Computed values

At the SevenNet-0 (machine-learned potential) level, Pr3Sn (space group Pm-3m) shows an E_form of -0.5 eV atom⁻¹.
According to rVV10, cubic LiPbRhZr (space group F4̄3m, cubic) has a m_e* of 2.42 m₀.
According to DFT (r2SCAN), tetragonal PbSe₃Sn (space group P4/mbm, tetragonal) has an atomic volume of 28 Å³ per atom.
According to MACE-MPA-0 (machine-learned potential), hexagonal C₂SeTiZr₄ (space group P6̄m2, hexagonal) has an atomic volume of 17 Å³ per atom.
According to MGGAC, Mg5HgS4Se2 (space group P3m1) (-3% biaxial strain in the (11-20) plane) has a direction-averaged hole mass m_h (harmonic mean) of 0.636 m₀ and a median of the optical transition energies of 7.667 eV.
At the DFT (PBEsol) level, O3-NaCoO2 (space group R-3m) (+1% uniaxial strain along [1-100]) (remark: doubtful) shows a direction-averaged hole mass m_h (harmonic mean) of 4.385 m₀.
According to DFT (PBEsol), tetragonal Cu₄MnS₅ (space group I4̄, tetragonal) has a lattice parameter along the a axis of 8.117 Å, a lattice constant c of 5.139 Å, a density of 4.605 g cm⁻³, an average nearest-neighbor distance of 2.171 Å, a min. S–1NN distance of 2.125 Å and a maximum first-shell S–neighbour separation r_max of 2.267 Å.
At the HISS+SOC level, tetragonal MgOs₂Ta (space group P4/mmm, tetragonal) shows a calculated bandgap of 0.0 eV.